## bare Si0.5Ge0.5(100), with buckled dimers (p(2×2)), removal of one surface atom as Ge(g), 1.23 nm² cell
HSE06//r²SCAN+rVV10 results
remark: not checked against measurements; an upper bound; one random arrangement of the alloy
removal energy (at the easiest site found, with any ligands taken from the surface): 4.98 eV